DFT results

LDA run on Co4AgCu3 in I4/mmm finished: near-Fermi-level density of states (DOS, window half-width ≈ 0.2 eV) = 1.061 states/eV per atom, degree of spin polarisation around E_F = -73.39 %, largest atomic spin magnetic moment = 1.748 Bohr magnetons